{"formula": "clean (10-10)-oriented AlN surface", "case": "O atom (in C12H10Co2O6; bonded to C, and to Al of the surface; O-C 1.19 Å, O-surface Al 2.02 Å) of reacted dicobalt hexacarbonyl tert-butylacetylene (rearranged), coverage = 0.59/nm2", "xc": "HSE06 ΔSCF on r2SCAN+rVV10 geometries", "remark": "not checked against measurements; other products may be lower; less sure, as electrons probably drifted into a level that the hole pulls down", "core-level O 1s binding-energy shift (relative to O bonded to C in gaseous CCTBA) [eV]": -0.74}
{"formula": "amorphous ternary oxide containing gallium and zinc in a mole ratio of 1 to 1", "case": "O atom (bonded to 2 Ga and 1 Zn; 3.24 Å from the defect) at interstitial H (charge -1; as H on metal; nearest metals Zn at 1.7 Å, Zn at 1.7 Å, Ga at 2.6 Å, Ga at 3.0 Å and Zn at 3.4 Å)", "xc": "HSE06 on r2SCAN geometries", "remark": "such values missed their lab check; a learned potential made the glass; the structure isn't a minimum in HSE06; usually not the lowest form at this charge", "nuclear quadrupole coupling constant C_Q of ¹⁷O [MHz]": 4.50}
{"formula": "amorphous multicomponent oxide with In, Ga and Zn cations in a mole ratio of 2:1:2", "case": "O atom (bonded to 3 In and 1 Zn; 3.07 Å from the defect) at an O vacancy (charge 0; the missing O was bonded to 2 In and 1 Zn; nearest metals In at 1.7 Å, In at 1.9 Å, Zn at 2.0 Å, Zn at 2.9 Å and Ga at 3.6 Å)", "xc": "r2SCAN meta-GGA", "remark": "not checked against measurements; a learned potential made the glass; with the core hole its sign may differ", "initial-state ΔBE(O 1s) vs. the O mean in the defect-free film [eV]": 0.05, "O 1s binding energy shift in the initial-state approximation, relative to the same atom without the defect [eV]": 0.01}
{"formula": "rutile GeO2", "case": "bromine hopping between interstitial positions, path: the lowest for long-range travel, charge -1", "xc": "HSE06 hybrid DFT", "remark": "a rival form or path lies close; not checked against measurements", "pressure derivative of the migration barrier, dE_m/dP [Å3]": 0.9, "rate of change of the diffusion barrier with equibiaxial tensile strain in the (001) plane [meV/%]": -150, "minimum strain derivative of the migration barrier over orientations, uniaxial stress along [100] (tensile strain positive) [meV/%]": -52, "upper limit over orientations of the slope of hopping barrier versus tensile strain, uniaxial loading along [100] [meV/%]": -30}